{"formula": "PtAuBiSn", "sg": "#156", "xc": "PET-MAD-S 1.6 (machine-learned potential)", "remark": "doubtful: the cell and its end members may not have kept one structure", "energy of mixing from Pt2BiSn and Au2BiSn in the P-6m2 structure [meV/atom]": -24.46}
{"formula": "hafnium zirconate(0 1 0) slab", "sg": "#11", "case": "7.1 Å film", "xc": "HSE06@PBE", "electron affinity [eV]": 1.4}
{"formula": "InGa2Al3N6", "sg": "P3m1", "case": "neutral Ga vacancy (site 1 of 2), 36-atom cell, from the pure elements", "xc": "PBEsol", "formation energy [eV]": 7.6}
{"formula": "δ-AuSn", "sg": "P63/mmc", "case": "(10-10) surface, 15.0 Å film", "xc": "PBE", "work function [eV]": 4.2}